With r2SCAN, we obtain for Ge migration by the vacancy mechanism in Ti5Si3 (P63/mcm) (starting from Ge on Ti's site and a vacancy of Ti, whose lowest pair has Ge moved to Si's site) (remark: not checked against measurements; an upper bound; activation energies built on it missed their lab check) a diffusion barrier along [001] of 2.45 eV and an upper bound on the barrier to 3D long-range migration, Em of 2.70 eV.
Calculations on vacancy-assisted Cr migration in TiSi (Pnma) (substituting for Ti, with an Ti vacancy partner, cell setting b < c < a) with PBEsol on r²SCAN geometries (remark: not checked against measurements; activation energies built on it missed their lab check) yield a diffusion barrier along [010] of 3.22 eV, an upper bound on the barrier to 3D long-range migration, Em of 3.74 eV and a highest saddle-point energy for solute jumps, relative to the most stable solute–vacancy pair of 2.92 eV.
Calculations on diffusion of interstitial Al in NbB2 (P6/mmm) with optB86b-vdW on r²SCAN geometries (remark: not checked against measurements) yield a migration barrier within the (001) plane of 3.46 eV, an upper bound on the barrier to 3D long-range migration, Em of 3.54 eV, a transition-state solution energy of Al, highest saddle, vs. elemental bulk Al of 11.30 eV, an energy of the true interstitial relative to the lowest-energy configuration, in which it occupies a host site of 3.34 eV and a migration barrier for purely interstitial diffusion, without occupying a host lattice site of 0.12 eV.
With optB86b-vdW on r²SCAN geometries, we obtain for V migration by the vacancy mechanism in NbC (Fm-3m) (on Nb's site, paired with a vacancy of Nb) (remark: not checked against measurements; activation energies built on it missed their lab check) a migration barrier in all three dimensions of 4.64 eV and a highest saddle-point energy for solute jumps, relative to the most stable solute–vacancy pair of 3.81 eV.
Calculations on Hf migration by the vacancy mechanism in TiB2 (P6/mmm) (on Ti's site, paired with a vacancy of Ti) with r2SCAN (remark: not checked against measurements; activation energies built on it missed their lab check) yield a migration barrier within the (001) plane of 6.65 eV, an upper bound on the barrier to 3D long-range migration, Em of 10.93 eV and a highest saddle-point energy for solute jumps, relative to the most stable solute–vacancy pair of 6.65 eV.
With RPBE, we obtain for diffusion of the pair of substitutional Ti and a vacancy on Si sites along the (211) twin boundary in C11b MoSi2 (remark: not checked against measurements) a migration energy barrier in the [1-20] direction of 2.74 eV, a migration energy barrier in the [21-5] direction of 3.04 eV and a minimum migration barrier over directions, relative to the bulk value of 1.69 eV.
Calculations on diffusion of the O self-interstitial along the (210) twin boundary in monoclinic HfO2 (q = -2 e) with HSE06 (remark: the same calculation in r2SCAN missed its lab check; no finite-size charge correction; the two grains differ in potential) yield a migration energy barrier in the [001] direction of 1.13 eV, an in-plane hopping barrier perpendicular to [001] of 1.82 eV and a minimum migration barrier over directions, relative to the bulk value of 0.89 eV.
With PBEsol on r²SCAN geometries, we obtain for Bi migration by the vacancy mechanism in PtAl2 (Fm-3m) (on Al's site, paired with a vacancy of Al) (remark: not checked against measurements; activation energies built on it missed their lab check) a migration barrier in all three dimensions of 0.96 eV and a highest saddle-point energy for solute jumps, relative to the most stable solute–vacancy pair of 0.86 eV.
With PBEsol, we obtain for diffusion of the interstitial N along the coincidence interface of Si-terminated NiSi2(111) with Si-terminated 3C-SiC(111) (9:13 heterointerface supercell, azimuthal angle 13.9°, misfit strain of 2.9% and 2.9% accommodated in SiC) (remark: the same calculation in r2SCAN missed its lab check; an idealized interface) a migration energy barrier in the [-101] direction of 1.72 eV, a migration energy barrier in the [1-21] direction of 1.72 eV, a minimum migration barrier over directions, relative to the bulk value of 1.36 eV and a migration barrier in the easiest direction minus the bulk's, plus the segregation energy of -0.36 eV.
With RPBE, we obtain for atomic La adsorbed on the Si-terminated (101) facet of LaSi2 (structure type ThSi2) (terminating atoms displaced, lowest energy found at the periodicity of the truncated bulk) (remark: the same calculation in r2SCAN missed its lab check on pure metals' adatoms; its lowest form is La on Si's site plus Si adatom; a lower path may exist; this form of the face wouldn't be stable in equilibrium) an activation energy for migration along [010] of 0.81 eV, a diffusion activation energy Q = E_f + Em along [010], stoichiometric crystal at 300 °C of 1.99 eV, a saddle-point energy for hopping along [010], referenced to the unreconstructed defect of 0.51 eV, a migration barrier perpendicular to [010] of 1.05 eV, a sum of formation and migration energies for diffusion across [010], stoichiometric composition at 300 °C of 2.23 eV and a hopping barrier across [010] measured from the deepest metastable state on the hop path of 0.74 eV.
With PBEsol on r²SCAN geometries, we obtain for diffusion of interstitial Co in IrSi (Pnma) (cell setting with b < a < c) (remark: not checked against measurements) a diffusion barrier along [010] of 2.34 eV, a migration barrier within the (100) plane of 2.97 eV, a migration barrier in all three dimensions of 2.97 eV and a transition-state solution energy of Co, highest saddle, vs. elemental bulk Co of 3.12 eV.
Calculations on diffusion of interstitial Sn in TaB2 (P6/mmm) with PBEsol on r²SCAN geometries (remark: not checked against measurements) yield a migration barrier within the (001) plane of 2.02 eV, a transition-state solution energy of Sn, highest saddle, vs. elemental bulk Sn of 15.53 eV, an energy of the true interstitial relative to the lowest-energy configuration, in which it occupies a host site of 1.45 eV and a migration barrier for purely interstitial diffusion, without occupying a host lattice site of 3.54 eV.
With PBEsol, we obtain for diffusion of the pair of substitutional Sb and a vacancy on Si sites along the Σ5 (310)[001] symmetric tilt grain boundary in fluorite CoSi2 (remark: not checked against measurements; a lower path may exist) a migration energy barrier in the [001] direction of 2.33 eV, a migration energy barrier in the [1-30] direction of 2.41 eV, a minimum migration barrier over directions, relative to the bulk value of 0.70 eV and a migration barrier in the easiest direction minus the bulk's, plus the segregation energy of -1.56 eV.
Calculations on diffusion of interstitial Be in W (Pm-3n) with r2SCAN (remark: not checked against measurements; activation energies built on it missed their lab check) yield a migration barrier in all three dimensions of 0.32 eV.
With PBEsol on r²SCAN geometries, we obtain for vacancy-assisted Ni migration in RhAl (Pm-3m) (substitutional on the Rh site, paired with V_Rh) (remark: not checked against measurements; an upper bound; activation energies built on it missed their lab check) a migration barrier in all three dimensions of 3.53 eV and a highest saddle-point energy for solute jumps, relative to the most stable solute–vacancy pair of 2.91 eV.
With RPBE, we obtain for diffusion of the pair of substitutional W and a vacancy on Ni sites along the Σ3 (112)[1-10] symmetric tilt grain boundary in CsCl-type NiAl (remark: not checked against measurements; a lower path may exist) a migration energy barrier in the [1-10] direction of 2.45 eV.
Calculations on the Si monovacancy on the mixed Ca–Si termination of R-3m CaSi2(10-11) (ideal bulk truncation, energetically most favorable termination) with PBEsol (remark: the same calculation in r2SCAN missed its lab check on pure metals' adatoms; may depend on the cell's size; this ideal face wouldn't be stable in equilibrium) yield an activation energy for migration along [010] of 0.87 eV and a diffusion activation energy Q = E_f + Em along [010], stoichiometric crystal at 300 °C of 1.26 eV.
Calculations on Ge migration by the vacancy mechanism in W2C (P-31m) (on W's site, paired with a vacancy of W) with RPBE on r²SCAN geometries (remark: not checked against measurements; activation energies built on it missed their lab check) yield a diffusion barrier along [001] of 3.12 eV, an upper bound on the barrier to 3D long-range migration, Em of 3.58 eV and a highest saddle-point energy for solute jumps, relative to the most stable solute–vacancy pair of 2.83 eV.
With optB86b-vdW on r²SCAN geometries, we obtain for diffusion of interstitial Mg in TaN (P-6m2) (remark: not checked against measurements) a migration barrier within the (001) plane of 2.97 eV, an upper bound on the barrier to 3D long-range migration, Em of 4.54 eV and a transition-state solution energy of Mg, highest saddle, vs. elemental bulk Mg of 12.81 eV.
Calculations on diffusion of interstitial Ir in HfB2 (P6/mmm) with optB86b-vdW on r²SCAN geometries (remark: not checked against measurements) yield a migration barrier within the (001) plane of 3.99 eV, an upper bound on the barrier to 3D long-range migration, Em of 4.49 eV, an energy of the true interstitial relative to the lowest-energy configuration, in which it occupies a host site of 3.64 eV and a migration barrier for purely interstitial diffusion, without occupying a host lattice site of 0.35 eV.
With r2SCAN, we obtain for diffusion of interstitial Fe in zinc-blende SiC (path: the lowest for long-range travel, charge +2) (remark: a change of spin could lower the barrier; not checked against measurements) a migration energy of 2.74 eV, a ΔVm (> 0 if the migration barrier rises under compression) of 8.1 Å^3, a dE_m/dε for in-plane biaxial strain, (001) plane (ε > 0 in tension, min. over orientations) of -165 meV/%, a biaxial strain sensitivity of the activation energy for migration, (001) plane, tension positive, signed maximum over orientations of -142 meV/%, a minimum strain derivative of the migration barrier over orientations, uniaxial stress along [110] (tensile strain positive) of -176 meV/% and a highest change in migration barrier per unit tensile strain over all orientations, uniaxial stress along [110] of 7 meV/%.
With RPBE on r²SCAN geometries, we obtain for K migration by the vacancy mechanism in TiSi2 (Cmcm) (on Si's site, paired with a vacancy of Si, axes a < c < b) (remark: not checked against measurements; activation energies built on it missed their lab check) a diffusion barrier along [100] of 1.91 eV, an upper-bound migration barrier for diffusion in the (010) plane of 1.97 eV, an upper bound on the barrier to 3D long-range migration, Em of 3.20 eV and a highest saddle-point energy for solute jumps, relative to the most stable solute–vacancy pair of 1.91 eV.
With optB86b-vdW on r²SCAN geometries, we obtain for Cd migration by the vacancy mechanism in NbAl3 (I4/mmm) (on Al's site, paired with a vacancy of Al) (remark: not checked against measurements; activation energies built on it missed their lab check) a migration barrier within the (001) plane of 0.88 eV, an upper bound on the barrier to 3D long-range migration, Em of 1.26 eV and a highest saddle-point energy for solute jumps, relative to the most stable solute–vacancy pair of 0.88 eV.
With PBEsol on r²SCAN geometries, we obtain for Pd migration by the interstitial mechanism in Ta2AlC (P63/mmc) (remark: not checked against measurements) a migration barrier within the (001) plane of 0.66 eV and a transition-state solution energy of Pd, highest saddle, vs. elemental bulk Pd of 0.93 eV.
Calculations on Hf migration by the vacancy mechanism in Au (Fm-3m) (on Au's site, paired with a vacancy of Au) with r2SCAN (remark: not checked against measurements) yield a migration barrier in all three dimensions of 1.44 eV, a highest saddle-point energy for solute jumps, relative to the most stable solute–vacancy pair of 1.44 eV and a vacancy–solute binding energy, positive for attraction of 0.07 eV.
With optB86b-vdW on r²SCAN geometries, we obtain for In migration by the vacancy mechanism in HfN (Fm-3m) (on N's site, paired with a vacancy of N) (remark: not checked against measurements; activation energies built on it missed their lab check) a migration barrier in all three dimensions of 3.23 eV and a highest saddle-point energy for solute jumps, relative to the most stable solute–vacancy pair of 2.69 eV.
With r2SCAN, we obtain for diffusion of interstitial Au in HfSiO4 (I41/amd) (path: the lowest for long-range travel along one line, charge +1) (remark: not checked against measurements) a migration energy of 0.19 eV, a ΔVm (> 0 if the migration barrier rises under compression) of -0.2 Å^3, a rate of change of the diffusion barrier with equibiaxial tensile strain in the (001) plane of -14 meV/% and a strain derivative of the migration barrier for uniaxial stress along [100] (tensile strain positive) of -7 meV/%.
Calculations on diffusion of the pair of substitutional Ru and a vacancy on Al sites in bulk Al3Sc with RPBE (remark: the same calculation in r2SCAN missed its lab check) yield an Em of 1.83 eV.
With r2SCAN, we obtain for diffusion of interstitial Hf in cubic BAs (F-43m) (path: the lowest for long-range travel, charge 0) (remark: not checked against measurements) a migration energy of 2.30 eV, a ΔVm (> 0 if the migration barrier rises under compression) of 6.9 Å^3, a dE_m/dε for in-plane biaxial strain, (001) plane (ε > 0 in tension, min. over orientations) of -158 meV/%, a biaxial strain sensitivity of the activation energy for migration, (001) plane, tension positive, signed maximum over orientations of 23 meV/%, a minimum strain derivative of the migration barrier over orientations, uniaxial stress along [110] (tensile strain positive) of -164 meV/% and a highest change in migration barrier per unit tensile strain over all orientations, uniaxial stress along [110] of 52 meV/%.
With RPBE on r²SCAN geometries, we obtain for vacancy-assisted Na migration in NbN (P-6m2) (substitutional on the Nb site, paired with V_Nb) (remark: not checked against measurements; a structure wasn't relaxed in its final electronic state; activation energies built on it missed their lab check) a migration barrier within the (001) plane of 2.63 eV, an upper bound on the barrier to 3D long-range migration, Em of 3.57 eV and a highest saddle-point energy for solute jumps, relative to the most stable solute–vacancy pair of 0.64 eV.
With PBEsol on r²SCAN geometries, we obtain for vacancy-assisted K migration in Os (P63/mmc) (substitutional on the Os site, paired with V_Os) (remark: not checked against measurements) a migration barrier within the (001) plane of 3.46 eV, an upper bound on the barrier to 3D long-range migration, Em of 3.61 eV, a highest saddle-point energy for solute jumps, relative to the most stable solute–vacancy pair of 3.46 eV and a vacancy–solute binding energy, positive for attraction of 1.72 eV.
Calculations on Na migration by the vacancy mechanism in Ti2AlN (P63/mmc) (on Al's site, paired with a vacancy of Al) with PBEsol on r²SCAN geometries (remark: not checked against measurements; activation energies built on it missed their lab check) yield a migration barrier within the (001) plane of 0.73 eV and a highest saddle-point energy for solute jumps, relative to the most stable solute–vacancy pair of 0.38 eV.